Computed values

monoclinic HfO2 (space group P21/c), Sc on Hf's site next to interstitial Cu, charge +1, spin 1/2, about C1 symmetry, nucleus: Cu with 4 O at 1.90 to 1.93 Å, 1 Sc at 2.51 Å and 1 Hf at 2.59 Å, part of the defect and with the most spin
functional: PBEsol on HSE06 geometries
remark: transition-metal guests' couplings missed their lab check; much of the isotropic part may be the PAW potential's error; the orbital term is left out, and may be large
isotropic ⁶³Cu HFCC: -236 MHz